DFT results

The (010) surface of TiWNi2Si2 in P21/m (9.0 Å film) was studied in HSE06 (remark: doubtful: it includes the strain energy of another functional's geometry), where its surface energy equals 2.78 J m-2.

Within LDA, a 2D form of ZrSnS2Se2 in C2/m (3L) is found to have a density of states within about 0.2 eV of the Fermi energy of 0.266 states/eV per atom.

Within LDA, tin-site germanium (GeSn) in MoSn2 in I4/mcm (1 of 16 replaced) is found to have a density of states within about 0.4 eV of the Fermi energy of 0.439 states/eV per atom.

Within r2SCAN, a neutral hydrogen interstitial defect (H_i) in Y3Rh2 in R-3 (simulation box of 30 atoms) is found to have a greatest distance moved by any host atom of 0.083 angstrom.

Within EAM (force field), Mg8NiPd5Cu2 in P2/m is found to have an average volume per atom of 17.7 Å3/atom.

Lanthanum-site lutetium (LuLa) (8-fold site) in LaTaN2O in Pmc2_1 (1 of 8 replaced) was studied in optB86b-vdW (remark: doubtful: it includes the strain energy of another functional's geometry), where its ΔE_sub equals 0.55 eV.

Rh4Ni3Ge in I4/mmm was studied in r2SCAN (remark: doubtful), where its average volume per atom equals 12.7 Å3/atom.

Gold-site nickel (NiAu) (14-fold site) in Ca4Au3Sb in I4/mmm (1 of 12 replaced) was studied in r2SCAN (remark: doubtful), where its net spin magnetic moment per cell equals 0.622 μB.